Calculated properties

AlMe2Cl on H-terminated Ge(100)-(2×1) with one H per dimer atom, coverage 0.78 per nm², intact | ωB97M-V//r2SCAN+rVV10 (remark: not checked against measurements) | E(adsorbate/surface) − E(surface) − ½E([AlMe2Cl]2) -0.04 eV
one NH3 molecule on free-standing graphene with a six-atom hole (one ring) | r2SCAN+rVV10 (remark: r2SCAN+rVV10 missed its lab check on the few such cases measured; the molecule can also react with the sheet) | Ead at the equilibrium physisorption distance (negative means bound) -0.215 eV
H-covered 2×2 InN(0001) with adsorbed N adatoms, reaction GaCH3(g) → GaCH3* (adsorption of a growth species), 1.30 nm² cell | HSE06-D3(BJ)//r2SCAN+rVV10 (remark: not checked against measurements; a bond of the slab itself opens) | energy change on adsorption ΔE -2.71 eV
AlMe2Cl adsorbed on bare AlN(10-10), coverage 1.08 per nm², intact | HSE06-D3//r2SCAN+rVV10 (remark: not checked against measurements; at best metastable, as a reacted form is lower in r2SCAN+rVV10) | E(adsorbate/surface) − E(surface) − ½E([AlMe2Cl]2) -3.02 eV
one He atom on free-standing monolayer 1T-HfS2 with one S vacancy in the upper face | RPBE-D3(0) on r2SCAN+rVV10 geometries (remark: r2SCAN+rVV10 missed its lab check on the few such cases measured) | adsorption energy (in its physisorption well on the upper side, negative if bound) -0.040 eV
BH3 on Si(100)-(2×1) with each dimer atom capped by a single Cl, coverage 0.85 per nm², intact | RPBE-D3//r2SCAN+rVV10 (remark: not checked against measurements; at best metastable, as a reacted form is lower in r2SCAN+rVV10) | ΔE_ads relative to ½ B2H6(g) 0.86 eV
AlCl3 on defective single-layer MoS2 (unsupported), with 1 in 16 S sites of the top S layer vacant, coverage 0.72 per nm², intact | RPBE-D3//r2SCAN+rVV10 (remark: not checked against measurements) | ΔE_ads relative to ½ Al2Cl6(g) -0.34 eV
atomic Si on the Rh(100) surface, 1.7 Si atoms/nm², most stable site | r2SCAN+rVV10 on rescaled rev-vdW-DF2 geometries (remark: the same calculation in rev-vdW-DF2 missed its lab check on pure metals) | adsorption energy (Si taken from solid Si, negative if exothermic) -2.17 eV
AlCl3 on GaN(10-10) with full OH coverage of the top Ga atoms and full H coverage of the top N atoms (one per atom), coverage 1.01 per nm², intact | ωB97M-V//r2SCAN+rVV10 (remark: not checked against measurements; at best metastable, as a reacted form is lower in r2SCAN+rVV10) | ΔE_ads relative to ½ Al2Cl6(g) -1.71 eV
O* on Si-terminated TaSi2(10-12), 1.0 O atoms/nm², most stable site | RPBE on rescaled rev-vdW-DF2 geometries (remark: the same calculation in rev-vdW-DF2 missed its lab check on pure metals) | ΔE_ads for H2O(g) + * → O* + H2(g) (negative if exothermic) -1.08 eV
AlCl3 on the hydroxylated (001) facet of monoclinic-phase HfO2 bearing 7.6 bridging OH nm⁻², coverage 0.95 per nm², intact | rev-vdW-DF2//r2SCAN+rVV10 (remark: not checked against measurements; at best metastable, as a reacted form is lower in r2SCAN+rVV10) | ΔE_ads relative to ½ Al2Cl6(g) -1.81 eV
clean 2×1 Si(001) with all top-layer sites occupied by arsenic, reaction Sb2(g) → Sb2* (adsorption of a growth species), 2.36 nm² cell | rev-vdW-DF2//r2SCAN+rVV10 (remark: not checked against measurements; includes a rearrangement of the surface) | energy change on adsorption ΔE -2.39 eV
AlCl3 adsorbed on bare Ti(0001), coverage 0.84 per nm², intact | rev-vdW-DF2 (remark: the same calculation in r2SCAN+rVV10 missed its lab check; the program warned about an electronic state; may include a change of the slab's magnetic state; at best metastable, as a reacted form is lower in r2SCAN+rVV10) | ΔE_ads relative to ½ Al2Cl6(g) -2.94 eV
atomic H on the Si-terminated tetragonal WSi2(112) surface, 1.2 H atoms/nm², most stable site | rev-vdW-DF2 (remark: this method missed its lab check on pure metals) | reaction energy for 1/2 H2(g) → H(ads) (negative means exothermic) -0.61 eV
atomic O on the Al-terminated γ-TiAl(110) surface, indices of the four-atom cell, 1.5 O atoms/nm², most stable site | BEEF-vdW on rescaled rev-vdW-DF2 geometries (remark: the same calculation in rev-vdW-DF2 missed its lab check on pure metals) | ΔE_ads for H2O(g) + * → O* + H2(g) (negative if exothermic) -1.85 eV
one N2 molecule on free-standing monolayer h-BN with a four-atom hole (one N and its three neighbours) whose 6 rim atoms are replaced by O | rev-vdW-DF2 on r2SCAN+rVV10 geometries (remark: r2SCAN+rVV10 missed its lab check on the few such cases measured) | Ead at the equilibrium physisorption distance (negative means bound) -0.140 eV